Simulation summary

1. Ni3Cu10Zn9Ga4 [R-3m]: DFT (r2SCAN) formation energy per atom -0.16 eV per atom
2. CoNbP₂ [Pnma, #62]: DFT (r2SCAN) mean atomic volume 13.5 A^3/atom
3. H₂IrLu₂ [I4/mmm, #139]: r2SCAN+rVV10 crystallographic density D_x 13.42 g/cc, energy above the convex hull of competing phases 7 meV atom⁻¹, E_coh per atom 5.16 eV per atom, DOS at E_F 0.19 per eV per atom
4. I₄MgPbSb₂ [P3m1, #156]: r2SCAN+rVV10 theoretical energy gap 1.18 eV
5. Be₂₂Hf₆Li [Fm3̄m, #225]: DFT (r2SCAN) net magnetization 0.00 μB/atom
6. HfLiPd₂ [Fm3̄m, #225]: DFT (r2SCAN) solar absorptance of a flat surface 34 %, negative of the ratio of the real to the imaginary part of the permittivity at 350 nm 0.00, R(350 nm) 39 %, luminous transmittance in daylight (10 nm film) 52 %, ΔR between polarizations at 350 nm 0 points, ratio of the second-largest to the largest principal plasma energy 1
7. C15 LuRh₂ [Fd3̄m, #227]: r2SCAN+rVV10, from the optical spectrum ħω_p (Drude) 3.85 eV
8. LuAgS2 [I41md]: DFT (r2SCAN) formation energy per atom -1.49 eV per atom